DFT results

Formula & Space group & Method & Position of the reflectivity dip [nm] & Reflectivity at the dip [%] \\
\hline
VWMoCr & F-43m & r²SCAN & 490 & 56 \\
In₃SeTe₂ & I4/mmm, no. 139 & r2SCAN+rVV10 & 700 & 9 \\